DFT results

quadruple perovskite YCu₃Fe₄O₁₂ (space group Im3̄, #204) was studied in r2SCAN, where its ρ equals 5.98 g/cm3, its E_hull (compound itself excluded from the hull) equals 11 meV/atom, its cohesive energy equals 5.01 eV/atom and its DOS at E_F equals 0.17 per eV per atom.
Rb₂SrBe₂H₈ (space group R3̄m, #166) was studied in r2SCAN, where its mass loss as H₂ in the first decomposition step equals 0.71 %.
sigma-nickel pyrophosphate (space group P2₁/c, #14) was studied in r2SCAN+DMFT at 600 K, paramagnetic, where its highest DMFT-calculated instantaneous local moment along the quantization axis equals 1.93 μ_B, its maximum single-axis long-lived local moment of the paramagnetic phase from DMFT equals 1.90 μ_B and its paramagnetic DFT+DMFT gap equals 6.98 eV.
Within r2SCAN, Hf2Fe7 (space group C2/m) is found to have a shear modulus of 73 GPa and a Young's modulus of 188 GPa.